A substitutional Mo impurity at the Y site (Mo_Y) in YB4 in P4/mbm (substitution level 1/8) was studied in DFT (PBEsol), where its energy of substitution equals 5.08 eV.